Calculated properties

Within HSE06, the sodium magnesium aluminum phosphide NaMgAlP2 in P3m1 is found to have a total magnetic moment per atom of 0.00 μB/atom. Within r2SCAN, the gadolinium zinc silicide GdZnSi in I41md is found to have a volume per atom of 20.0 Å³/atom. Within an optimally tuned hybrid (PBE-based), NaAlS2 in R-3m is found to have a calculated smallest vertical gap minus fundamental gap at the optimally tuned hybrid level of 0.57 eV, a SR exact-exchange weight from optimal tuning of 33.3 % and a position variance ⟨r²⟩ − ⟨r⟩² of the tuning Wannier function of 2.01 Å². Within r²SCAN+rVV10, B2 Pd1 S4 in C2/m is found to have a theoretical density of 3.24 g/cm3, a signed distance to the hull of all other phases (positive above) of 76 meV/atom and a cohesive energy Ec of 4.60 eV atom⁻¹.